crystal; case; method; binding energy with respect to the top of the valence band [eV]; XPS binding energy shift [eV]; core-level shift excluding final-state screening [eV]; core-level shift due to final-state effects [eV]
LiNbO3-type LiTaO3; Li 1s XPS peak, reference: lithium, in space group 229; r2SCAN; 52.50; -2.20; -4.50; 2.30